First-principles data

In<sub>2</sub>Au<sub>4</sub>SbBi [F222] was studied in HSE06 hybrid DFT (remark: doubtful), where its density of states within about 0.4 eV of the Fermi energy equals 0.362 states/eV per atom.

Within r2SCAN meta-GGA, Pt<sub>3</sub>Ag [Pmm2] is found to have a mass per unit volume of 18.31 g/cm³, an avg. NN distance r<sub>NN</sub> of 2.748 Å, a length of lattice vector a of 2.748 Å, a unit-cell parameter b of 4.709 Å, a lattice constant c of 4.858 Å and a mean bond length between the Pt site and its 12 nearest neighbours of 2.811 Å.

Mo2Re2S7Te [Pm] was studied in HSE06+D3(BJ), where its E<sub>form</sub> equals -0.67 eV per atom.

Within MACE-MPA-0 (machine-learned potential), ZrPt<sub>5</sub>Ag<sub>2</sub> [I4/mmm] is found to have an elastic stiffness constant C<sub>44</sub> of 68.69 GPa, a Poisson's ratio from the Hill-averaged bulk and shear moduli of 0.329, a polycrystalline longitudinal elastic wave velocity v<sub>l</sub> of 3.830 km/s, a polycrystalline shear wave velocity of 1.932 km/s and a Debye temperature from elastic constants of 252.2 K.

Cu<sub>2</sub>Te [Cmcm] (+2% equibiaxial strain in (010)) was studied in rVV10, where its mean atomic volume equals 20.7 A^3/atom.

Within r2SCAN meta-GGA, Hg<sub>3</sub>SeTe<sub>2</sub> [Cm] (Imm2-ordered) is found to have a mass per unit volume of 7.724 g/cm³ and an avg. NN distance r<sub>NN</sub> of 2.740 Å.

Within SOGGA11-X, Ga<sub>2</sub>BPAs<sub>2</sub> [Imm2] (+3% equibiaxial strain in (001)) is found to have a calculated bandgap of 2.69 eV.

TiPdPb [F-43m] was studied in RPA@r2SCAN, where its E<sub>form</sub> equals -0.39 eV per atom.

Pb<sub>6</sub>S<sub>2</sub>SeTe<sub>3</sub> [C2/m] was studied in r2SCAN meta-GGA, where its E<sub>form</sub> equals -0.57 eV per atom.

Within PET-OMat-S (machine-learned potential), Mn<sub>3</sub>FeCo<sub>4</sub> [Pmmm] is found to have a mean atomic volume of 11.7 A^3/atom.

Within r2SCAN+rVV10, InSnCrF<sub>6</sub> [P3] (remark: doubtful) is found to have an average electron effective mass of 1.18 m₀.

Within r2SCANh, MgPbP<sub>2</sub> [I-42d] (+2.4% uniaxial deformation along [001], cell otherwise fixed) is found to have a calculated bandgap of 1.11 eV.

Within r2SCAN meta-GGA, In3Ga3PSb5 [Pmm2] (-3.6% biaxial strain in the (001) plane) is found to have a mean atomic volume of 24.4 A^3/atom.

LuNiPb [P63mc] was studied in r2SCAN-L, where its density of states within about 0.2 eV of the Fermi energy equals 0.742 states/eV per atom.

Within N12, Rh7Zn [Fm-3m] is found to have a Poisson's ratio from the Hill-averaged bulk and shear moduli of 0.283, a polycrystalline longitudinal elastic wave velocity v<sub>l</sub> of 5.908 km/s, a polycrystalline shear wave velocity of 3.252 km/s and a Debye temperature from elastic constants of 451.7 K.

Within DFT (PBEsol), Mn<sub>3</sub>Cu<sub>3</sub>Se<sub>8</sub> [R-3m] (ferromagnetic alignment) is found to have a mean atomic volume of 18.6 A^3/atom.